Calculated properties

| Compound | Symmetry | System | Functional | Remark | Core-level Zr 3d binding-energy shift (relative to the perfect crystal) [eV] |
|---|---|---|---|---|---|
| monoclinic zirconia | P21/c | defect pair of an oxygen vacancy defect and carbon incorporated on the oxygen sublattice, charge -2, on the O site with 4 Zr at 2.15 to 2.27 Å, atom: Zr with 5 O at 2.09 to 2.26 Å and 1 C at 2.14 Å, 2.1 Å from the defect | PBEsol ΔSCF on r2SCAN geometries | such values missed their lab check, which had only other elements | -1.93 |
| HZO (HfZrO4) | Pc | defect pair of hydrogen at an interstitial site and an oxygen vacancy defect, polar orthorhombic phase, Hf and Zr in alternate (001) planes, charge -3, on the O site with 2 Zr at 2.04 to 2.16 Å and 1 Hf at 2.13 Å, atom: Zr with 1 H at 2.13 Å and 6 O at 2.14 to 2.85 Å, 2.0 Å from the defect | HSE06 ΔSCF on r2SCAN geometries | such values missed their lab check, which had only other elements | -3.38 |